With RPBE + transition-state theory with r²SCAN vibrations, we obtain for the Al vacancy on Lu-terminated C15 Al2Lu(100) (ideal cut, lowest-energy termination) (remark: the same calculation in r2SCAN missed its lab check on pure metals' adatoms; its lowest form is Lu vacancy plus Lu on Al's site; this ideal face wouldn't be stable in equilibrium) a log₁₀ defect diffusivity (cm²/s) at 300 °C along the slower of two perpendicular in-plane axes of -18.2, a base-10 logarithm of the surface mass diffusivity δD in cm³/s for the stoichiometric crystal at 100 °C, along the slower of two orthogonal in-plane directions of -39.5, a base-10 logarithm of the surface mass diffusivity δD in cm³/s for the stoichiometric crystal at 300 °C, along the slower of two orthogonal in-plane directions of -28.8 and a base-10 logarithm of the surface mass diffusivity δD in cm³/s for the stoichiometric crystal at 400 °C, along the slower of two orthogonal in-plane directions of -25.8.
With HSE06 hybrid DFT, we obtain for an interstitial Ni atom (Niᵢ) in B1 magnesium monoxide (with the pure elements as reservoirs) (remark: a lower state may be missing; a hybrid suits this metal reservoir poorly; not checked against measurements) an E_form (EF at midgap) of 6.54 eV, a thermodynamically stable charge state at EF = E_VBM + Eg/2 of 1 e, a defect formation energy at the valence band maximum (q = +3) of 1.28 eV, a defect formation energy at the valence band maximum (q = +2) of 1.33 eV, a defect formation energy at the valence band maximum (q = +1) of 3.27 eV and a defect formation energy at the valence band maximum (q = 0) of 7.54 eV.
With r²SCAN+rVV10 with HSE06 band edges, we obtain for a Sn-on-Ge substitution (Sn_Ge) in orthorhombic germanium(II) selenide a stable dopant charge state q (the only one) of 0.00 e.
With r²SCAN+rVV10//rev-vdW-DF2, we obtain for scission of C₂H₆* into C₂H₅* and H* on the (100) face of the δ phase of Ni₂Si terminated by Ni (axes b < a < c) (remark: the same calculation in rev-vdW-DF2 missed its lab check) a forward activation barrier from the adsorbed reactant of 0.80 eV and an Ea,app (from the gas-phase reactant) of 0.31 eV.